DFT results

Crystal, Space group, System, Functional, Remark, Magnetic moment [μB/atom], measured
FeNi₃, R-3m, -, HSE, -, 1.35, "Fe0.25Ni0.75 (Pm-3m): saturation moment per atom 1.22 μB (single crystal, 300 K, atomically ordered, volume magnetization)"
PrMg₃(110) slab, Fm-3m, 5.2 Å film, mBEEF, -, 0.69, -
CrCuS₂(11-20) slab, R3m, 5.2 Å film, WC, -, 0.75, -
CeRbSe₂, R-3m, -, HSE, -, 0.25, -
Fe4CoPt3, I4/mmm, "(100) surface, 3.8 Å film", r²SCAN, -, 2.07, -
MnTaTi(100) slab, I4mm, 10.6 Å film, GGA-PBEsol, -, 0.31, -
Ni₅PdFe₆(010) slab, Cmmm, 15.9 Å film, r²SCAN, -, 1.78, -
Ba2CaRuO6, Fm-3m, "(110) surface, 5.9 Å film", HSE, not the ground state, 0.20, -
Fe2Si, P-3m1, "(11-20) surface, 5.8 Å film", HSE, -, 1.79, -
Co₄Rh₂Ir(100) slab, C2/m, 8.5 Å film, r²SCAN, -, 1.45, -
Cu₈NiCoPt₄, P2/m, -, BEEF-vdW, -, 0.15, -
Pt₄Co, I4/m, -, GGA-PBEsol, -, 0.57, -
Pd₂Co₃Fe(10-10) slab, P-3m1, 9.0 Å film, HSEsol, -, 1.64, -
Pt₂Co(110) slab, I4/mmm, 3.8 Å film, HSE, -, 1.08, -
ordered FeGa₀.₂Al₀.₈, P4/mmm, -, HISS, doubtful, 0.80, -
Rh3Ni, Pmmm, "(110) surface, 6.5 Å film", DFT-LDA, doubtful: the smearing may have much effect on the result, 0.01, -
LiMnIrO6, P312, "(11-20) surface, 10.0 Å film", r²SCAN+rVV10, -, 0.44, -
NiCo₃TaZr, R3m, -, PBEsol+SOC, -, 0.05, -
Fe4CoGa2, R-3m, "(0001) surface, 5.8 Å film", HSE, -, 1.90, -
AgEuSeF(100) slab, P4/nmm, 10.2 Å film, HISS, -, 1.75, -
CrKS₂, P-3m1, -, TPSS, -, 0.75, -
FeYSi(100) slab, P4/nmm, 12.0 Å film, GGA-PBEsol, -, 0.23, -
Ni₂PdPtFe₆(110) slab, P4mm, 3.7 Å film, HSEsol, -, 2.16, -
Mn₂SrF₆(10-11) slab, P-31m, 14.0 Å film, HSE, -, 1.11, -